Computed values

compound & symmetry & functional & result \\
\hline
Ba3Zn2Sn3 & Cmcm & r2SCAN & bulk resistivity times mean free path along the axis where the product is largest 106 ×10⁻¹⁶ Ω m² \\
Ni9CuGa2 & P4/mmm & r2SCAN with spin–orbit coupling & magnetocrystalline anisotropy coefficient -0.040 MJ/m³; MAE -0.0036 meV per magnetic atom; μ₀M_spin 0.36 T \\
La2InAl & Imm2 & r2SCAN & reflectance at 450 nm 62 %; reflectance at 550 nm 62 %; reflectance at 633 nm 62 %; reflectance at 650 nm 62 % \\
Y6CP2Te3 & C2/m & r2SCAN & average QTAIM atomic volume of Y 15.8 Å³; average QTAIM atomic volume of C 23.6 Å³; average QTAIM atomic volume of P 31.4 Å³; average QTAIM atomic volume of Te 38.7 Å³ \\
Sr2Pd4InBi3 & P-4m2 & r2SCAN+rVV10 & bismuth 6s occupation number per atom 1.7; occupied Bi 6s band centre relative to EF -11.34 eV; bismuth 6p occupation number per atom 3.7; occupied Bi 6p band centre relative to EF -3.08 eV \\
CaBiO(PO4) & P-1 & r2SCAN & average Bader charge of Ca 1.66 e; average Bader charge of Bi 1.97 e; average Bader charge of P 3.86 e; average Bader charge of O -1.50 e \\
CsNa3Hg & P21/m & r2SCAN & Vzz at the Cs nucleus -3.97 ×10²¹ V/m²; EFG asymmetry parameter η at the Cs site 0.19; absolute value of eQV_zz/h at the cesium nucleus 0.329 MHz; position of the highest-frequency peak in the cesium NQR spectrum 0.070 MHz \\
ScHf3Ni2 & Pmc21 & r2SCAN & ε2^inter(0.5 eV) 35; ε2^inter(0.75 eV) 36; ε2^inter(1 eV) 36; ε2^inter(1.25 eV) 32; ε2^inter(1.5 eV) 28; ε2^inter(2 eV) 18 \\
La3Ni7Zn2 & R-3m & r2SCAN & La-5d N(EF) per eV per La atom 0.59; La-4f N(EF) per eV per La atom 0.090; Ni-3d N(EF) per eV per Ni atom 0.45; Zn-3d N(EF) per eV per Zn atom 0.014 \\
Zr2Ta3Ir & P63/mmc & r2SCAN & average Bader charge of Zr 1.37 e; average Bader charge of Ta -0.11 e; average Bader charge of Ir -2.42 e \\
C9H12N2O5 & P21 & r2SCAN+rVV10 & atomic volume 7.9 Å³ per atom \\
RbKSn2As2 & P3m1 & r2SCAN+rVV10 & average Bader charge of Rb 0.72 e; average Bader charge of K 0.75 e; average Bader charge of Sn 0.25 e; average Bader charge of As -0.99 e \\